DFT results

At the optB86b-vdW level, orthorhombic Ba₄Au₂CuAgAs₄ (Imm2, orthorhombic) (remark: doubtful: it includes the strain energy of another functional's geometry) shows an energy of mixing from Ba2AuCuAs2 and Ba2AuAgAs2 in the P-6m2 structure of -2.337 meV/atom.